First-principles data

| crystal | space group | system | method | remark | result |
|---|---|---|---|---|---|
| MoTiB2 | I41md | - | SevenNet-0 (machine-learned potential) | - | elastic stiffness constant C44 100.6 GPa |
| β-Ti | - | - | PBE | doubtful: the cell is unstable against strain in DFT | elastic stiffness constant C11 90.97 GPa; elastic stiffness constant C12 113.5 GPa; elastic stiffness constant C44 36.96 GPa |
| Li2MnFeO4 | P2 | (001) in-plane biaxial strain of -1.5% | PET-OMat-S (machine-learned potential) | - | elastic strain energy 2.750 meV/atom; average in-plane stress (tensile positive) -3.213 GPa |
| Mg2Zn2Si4P3N5 | P1 | uniaxial strain ε = +1% along [100] | PBE | - | hole effective mass (harmonic mean over directions) 2.174 m_0; elastic strain energy 1.054 meV/atom; uniaxial stress σ (positive in tension) 2.437 GPa |